Calculations on BaPt₂Zn₃ (Cmcm) with r2SCAN yield an interband ε2 (0.5 eV) of 65, an interband ε2 (0.75 eV) of 64, an interband ε2 (1 eV) of 34, an interband ε2 (1.25 eV) of 25, an interband ε2 (1.5 eV) of 22 and an interband ε2 (2 eV) of 17. Calculations on Hf₃Ti₂Al₄ (C2/m) with r2SCAN yield an interband ε2 (0.5 eV) of 63, an interband ε2 (0.75 eV) of 47, an interband ε2 (1 eV) of 32, an interband ε2 (1.25 eV) of 29, an interband ε2 (1.5 eV) of 23 and an interband ε2 (2 eV) of 21. With r2SCAN, we obtain for RhPd₂In₃ (P4/mmm) an interband ε2 (3 eV) of 9.0 and an interband ε2 (5 eV) of 8.3. With r2SCAN, we obtain for ScAg₃Zn₂ (P6₃/mmc) an interband ε2 (0.5 eV) of 86, an interband ε2 (0.75 eV) of 59, an interband ε2 (1 eV) of 34, an interband ε2 (1.25 eV) of 21, an interband ε2 (1.5 eV) of 15 and an interband ε2 (2 eV) of 9.0.